{"compound": "CoPSe", "space_group": "#61", "system": "I_Se defect, Δμ at the growth limit of lowest defect ΔHf", "method": "r2SCAN with HSE06 band edges", "remark": "further charges may be stable", "energy of defect formation with the Fermi level at the gap centre [eV]": 2.57}